Compound & Method & Volume [Å^3/atom] \\
\hline
MoPt2-type CrNi₂ & PBE & 11 \\